Computed values

Calculations on In_{Zr} in ScZrRh2 in Fm-3m (1 in 8) with r2SCAN meta-GGA yield a ΔE_sub of 0.10 eV.
With TM, we obtain for Hg_{Al} (13-fold site) in Ti6Ir7Al16 in Fm-3m (1 in 16) (remark: doubtful: it includes the strain energy of another functional's geometry) a ΔE_sub of 2.17 eV.
Calculations on Fe_{Mo} in Mo2C in P-31m (1 in 18) with r2SCAN meta-GGA yield a ΔE_sub of 0.75 eV.
Calculations on Nb_{Al} in L12 TiAl3 (1 in 24) with HSE06 hybrid DFT yield a ΔE_sub of -0.34 eV.